Crystal & Space group & System & Functional & Remark & Result \\
\hline
(110)-oriented chalcopyrite-ordered GaAs$_{0.5}$Sb$_{0.5}$ surface & - & 6.3 Å thin film & GGA-PBEsol & - & valence band maximum below the vacuum level 4.74 eV \\
TaMo$_3$S$_6$Se$_2$ & P$\bar{6}$m2, #187 & Cl$_\text{Se}$ center, 1 out of 8 & r2SCAN+D3(BJ) & - & substitution energy -1.36 eV \\
(11$\bar{2}$0)-oriented HfCu$_2$ surface & P6/mmm, #191 & 12.7 Å thin film & HSE03 & - & calculated band gap 0.00 eV \\
Sr$_2$CaPbTe$_4$ & P2/m, #10 & - & DD-r2SCANH & - & calculated largest E$_g$ near the Fermi energy 3.059 eV; calculated energy gap between occupied and unoccupied states 3.059 eV \\
(010)-oriented TiRu$_3$P$_2$ surface & Pmc2$_1$, #26 & 13.6 Å thin film & r2SCAN meta-GGA & doubtful: the average over energy may be far from the value at the Fermi level itself, and can even change the other way & electronic density of states near the Fermi level (within about 0.2 eV) 0.424 states/eV per atom \\
Mg$_4$Pd$_5$Au & P4/mmm, #123 & - & GGA-PBEsol & - & electronic density of states near the Fermi level (within about 0.2 eV) 0.296 states/eV per atom \\
(110)-oriented Fe$_2$CoAl surface & F$\bar{4}$3m, #216 & 9.9 Å thin film & optB88-vdW & - & work function 4.68 eV \\
MgTiSiO$_5$ & P1, #1 & Cu$_\text{Mg}$ center (site 2 of 2), 1 out of 4 & LC-ωPBE & - & calculated energy gap between occupied and unoccupied states 9.151 eV; total magnetic moment per cell 1 Bohr magnetons; largest atomic spin magnetic moment 0.753 Bohr magnetons \\
K$_3$TiTa$_2$O$_9$ & P$\bar{3}$m1, #164 & neutral Ti$_\text{Ta}$ center, pure-element reservoirs, 30-atom supercell & GGA-PBEsol & - & ΔE$_f$ 2.15 eV \\
WCoNi$_2$ & I4/mmm, #139 & - & GGA-PBEsol & - & Debye characteristic temperature from elastic data 455.1 K \\
Y$_3$PdCu$_2$ & P4/mmm, #123 & - & SCAN+rVV10 & doubtful: it includes the strain energy of another functional's geometry & formation enthalpy -0.53 eV per atom \\
scheelite-type BaWO$_4$ & - & Gd$_\text{Ba}$ center, Gd doping level: 25% & HSE12s & - & total magnetic moment per cell 6 Bohr magnetons; largest atomic spin magnetic moment 6.968 Bohr magnetons \\
Nb$_2$F$_5$ & Im$\bar{3}$m, #229 & neutral Vac$_\text{F}$ center (site 1 of 2), simulation box of 42 atoms & HSE06 hybrid DFT & doubtful: the average over energy may be far from the value at the Fermi level itself, and can even change the other way & electronic density of states near the Fermi level (within about 0.4 eV) 0.121 states/eV per atom \\
La2Ag2Sn3 & P21/m & - & r2SCAN meta-GGA & - & electronic density of states near the Fermi level (within about 0.4 eV) 0.305 states/eV per atom \\
ZrTa$_3$Pt$_2$Ge$_4$ & Cm, #8 & - & GGA-PBEsol & - & bulk modulus K 185 GPa \\
Sc$_5$Pt$_4$Zn & P4/mmm, #123 & Au$_\text{Pt}$ center (next to 5 Pt, 8 Sc and 1 Zn), 1 out of 16 & r2SCAN meta-GGA & - & unit cell dimension a 3.359 Å; cell length c 15.86 Å; mean distance between the dopant and its 14 nearest neighbours 3.064 Å; atomic volume change ΔΩ/Ω$_0$ 0.445 % \\
PbBiVO5 & P-1 & neutral Bi vacancy, 32-atom cell & HSE06 hybrid DFT & - & calculated largest E$_g$ near the Fermi energy 1.310 eV; calculated energy gap between occupied and unoccupied states 1.063 eV; total magnetic moment per cell 1 Bohr magnetons; largest atomic spin magnetic moment 0.202 Bohr magnetons \\
(001)-oriented Lu$_2$ZrO$_5$ surface & Cmcm, #63 & 5.4 Å thin film & HSE06 hybrid DFT & - & EA 1.27 eV \\
TaCu$_5$ & P4/mmm, #123 & - & EAM (force field) & - & volume per atom 12.7 Å³ per atom \\
MoPt2-type WPt$_2$ & - & - & HSE06 hybrid DFT & - & electronic density of states near the Fermi level (within about 0.4 eV) 0.407 states/eV per atom \\
(11$\bar{2}$0)-oriented SrCaAu$_2$Zn$_2$ surface & P$\bar{3}$m1, #164 & 9.0 Å thin film & r2SCAN+SOC & - & work function 3.22 eV \\
gunningite (H$_2$ZnSO$_5$) & - & neutral Zn$_\text{S}$ center, pure-element reservoirs, 36-atom supercell & HSE06 hybrid DFT & doubtful: it includes the strain energy of another functional's geometry & ΔE$_f$ 9.71 eV \\
CdZn$_2$S$_2$Te & P3m1, #156 & - & PBEsol+D3(BJ) & doubtful: it includes the strain energy of another functional's geometry & formation enthalpy -0.55 eV per atom \\
ScAgSe$_2$ & R3m, #160 & Te$_\text{Se}$ center (6-fold site), 1 out of 14 & PET-MAD-S 1.6 (machine-learned potential) & - & substitution energy 0.65 eV \\